Computed values

## LiH2SeI in Pmma
r2SCAN+rVV10 results
density-of-states mass md* for holes: 2.0 mₑ
effective density of states in the valence band at 300 K: 7.1e+19 cm⁻³
E(VB) − E(VB−1): 0.00 eV

## InGaSn2S5 in Cmc2_1
r2SCAN+rVV10 results
density-of-states mass md* for holes: 0.73 mₑ
effective density of states in the valence band at 300 K: 1.6e+19 cm⁻³
E(VB) − E(VB−1): 0.75 eV

## PbN2Cl2 in C2/m
r2SCAN+rVV10 results
density-of-states mass md* for holes: 6.5 mₑ
effective density of states in the valence band at 300 K: 4.2e+20 cm⁻³
E(VB) − E(VB−1): 1.08 eV

## MgMoF6 in C2/m
r2SCAN+U+rVV10 results
density-of-states mass md* for holes: 15 mₑ
effective density of states in the valence band at 300 K: 1.5e+21 cm⁻³
E(VB) − E(VB−1) in the spin channel of the valence-band maximum: 0.24 eV

## YCuGeSe3 in Cmcm
r²SCAN results
density-of-states mass md* for holes: 2.0 mₑ
effective density of states in the valence band at 300 K: 6.9e+19 cm⁻³
E(VB) − E(VB−1): 0.21 eV

## AlSCl in Pca2_1
r2SCAN+rVV10 results
density-of-states mass md* for holes: 7.6 mₑ
effective density of states in the valence band at 300 K: 5.3e+20 cm⁻³
E(VB) − E(VB−1): 0.00 eV

## PbIn2I2Cl2 in C2/m
r2SCAN+rVV10 results
density-of-states mass md* for holes: 2.2 mₑ
effective density of states in the valence band at 300 K: 8.3e+19 cm⁻³
E(VB) − E(VB−1): 0.85 eV

## C12H10N2O4SZn in C2/c
r2SCAN+rVV10 results
density-of-states mass md* for holes: 6.0 mₑ
effective density of states in the valence band at 300 K: 3.7e+20 cm⁻³
E(VB) − E(VB−1): 0.00 eV